Formula & Symmetry & System & Functional & Remark & Result \\
\hline
tetragonal barium aluminum tantalate (Ba$_{2}$AlTaO$_{6}$) & P4/mmm, tetragonal & - & GGA-PBEsol & doubtful & hole conductivity effective mass (directional harmonic mean) 1.396 m_e \\
monoclinic Pb$_{4}$Sn$_{3}$Te$_{7}$ & C2/m, monoclinic & +2% uniaxial strain along [100] & GGA-PBE & - & hole conductivity effective mass (directional harmonic mean) 0.091 m_e; E$_{strain}$ 3.451 meV/atom; applied uniaxial stress (σ > 0 for tension) 1.579 GPa \\
scheelite-type NaO$_{4}$I & I4$_{1}$/a, tetragonal & -3% biaxial strain in the (001) plane & LDA & - & hole conductivity effective mass (directional harmonic mean) 5.015 m_e \\
orthorhombic Ga$_{2}$BP$_{3}$ & Imm2, orthorhombic & - & r²SCAN+D4 & - & hole conductivity effective mass (directional harmonic mean) 0.246 m_e \\
monoclinic ZrSi$_{3}$O$_{8}$ & C2, monoclinic & - & optB88-vdW & doubtful & hole conductivity effective mass (directional harmonic mean) 3.972 m_e \\
cubic cesium sodium yttrium chloride (Cs$_{2}$NaYCl$_{6}$) & Fm$\bar{3}$m, cubic & at 0.5 GPa & LDA & doubtful & hole conductivity effective mass (directional harmonic mean) 1.466 m_e \\
monoclinic LaYTa$_{2}$S$_{8}$ & Cm, monoclinic & - & GGA-PBE & - & hole conductivity effective mass (directional harmonic mean) 2.263 m_e \\
RbKNb2O6 & P4/mmm & -0.8% uniaxial strain along [001] & r²SCAN & doubtful & hole conductivity effective mass (directional harmonic mean) 1.467 m_e \\
rhombohedral sodium niobate (NaNbO$_{3}$) & R3m, rhombohedral & - & GLLB-SC & doubtful & hole conductivity effective mass (directional harmonic mean) 1.799 m_e \\
cubic Tl$_{4}$SnS$_{4}$ & P$\bar{4}$3m, cubic & - & GGA-PBEsol & - & hole conductivity effective mass (directional harmonic mean) 0.442 m_e; isotropic shear modulus μ (Hill approximation) 3.97 GPa; Hill-averaged Young's modulus 11.39 GPa; elastic stiffness constant C$_{11}$ 39.44 GPa; elastic stiffness constant C$_{12}$ 23.92 GPa \\
monoclinic GaAlN$_{2}$ & Cm, monoclinic & - & GGA-PBE & - & hole conductivity effective mass (directional harmonic mean) 0.651 m_e \\
monoclinic CdZnSSe & Cm, monoclinic & - & GGA-PBE & - & hole conductivity effective mass (directional harmonic mean) 0.296 m_e \\
trigonal SbBN$_{2}$ & P$\bar{3}$m1, trigonal & - & rev-vdW-DF2 & - & hole conductivity effective mass (directional harmonic mean) 0.593 m_e \\
tetragonal SnGeS$_{4}$ & I$\bar{4}$, tetragonal & +2.4% uniaxial strain along [100] & GGA-PBE & doubtful & hole conductivity effective mass (directional harmonic mean) 0.630 m_e \\
rhombohedral AgAu$_{3}$O$_{2}$ & R$\bar{3}$m, rhombohedral & - & GGA-PBEsol & - & hole conductivity effective mass (directional harmonic mean) 0.297 m_e \\
tetragonal lead zirconate (PbZrO$_{3}$) & P4mm, tetragonal & - & GGA-PBEsol & - & hole conductivity effective mass (directional harmonic mean) 0.565 m_e \\